DFT results

r2SCAN predicts that the calcium lanthanum boride Ca$_{3}$LaB$_{24}$ [No. 65] has a states at the Fermi level of 0.053 per eV per atom.
r2SCAN predicts that La$_{5}$Ag$_{2}$Ga$_{2}$ intermetallic [No. 64] has a states at the Fermi level of 1.16 per eV per atom.